With PBEsol+DMFT, we obtain for A15 V3Au a calculated band gap of 0.00 eV. Measurements on it find a band gap of 0 eV (A15, a metal, no gap).
With AM05, we obtain for vanadium aluminum carbide (V2AlC) [R-3m] a calculated band gap of 0.00 eV. As measured, V2AlC (MAX phase, P63/mmc) has a band gap of 0 eV (a metal, no gap).
With PBEsol+D3, we obtain for Na2SrSnS4 [I-42m] a formation energy of -1.35 eV/atom.
With HSE, we obtain for YNi2Al [P63/mmc] a density of states within about 0.2 eV of the Fermi level of 0.475 states/eV per atom.
Calculations on Ba2OsBiO6 [R-3] (at 1.5 GPa) with r²SCAN (remark: not the ground state) yield a volume of 15.2 Å³/atom.
With HSE, we obtain for Zr3TaV4Ge4 [I4mm] a lowest optical phonon at the zone centre (negative if imaginary) of 106.9 cm⁻¹.
With GAM, we obtain for yttrium orthoaluminate (YAlO3) [P3m1] (-3% biaxial strain in the (0001) plane, other dimensions held) an energy relative to the unstrained cell of 26.53 meV/atom and a mean in-plane stress, positive in tension of -10.94 GPa.
With LDA, we obtain for Li2ThGeSe2S2 [P2/m] a volume of 21.0 Å³/atom.